Computed values

r2SCAN + Landauer transport run on P substituting for Cu at the (211) twin boundary in θ-CuAl2, 1.36 solute atoms per nm² (remark: this method missed its lab check on pure metals' clean boundaries; may include another fault beside the boundary; may not be converged) finished: increase in resistance-area product over the clean boundary = 0.056 fΩ m², area-normalized resistance = 0.970 fΩ m², mean electron reflection probability = 48.0 %, area-normalised Landauer conductance, G/A = 0.4952 ×10¹⁵ S/m²
PBEsol + SOC + Landauer transport run on B solute at the Σ9 (221)[1-10] STGB in fcc Ir, interstitial, 1.13 solute atoms per nm² (remark: the same calculation in r2SCAN missed its lab check on pure metals' clean boundaries; may not be converged) finished: increase in resistance-area product over the clean boundary = 0.015 fΩ m², area-normalized resistance = 0.686 fΩ m², mean electron reflection probability = 56.2 %, area-normalised Landauer conductance, G/A = 0.8195 ×10¹⁵ S/m²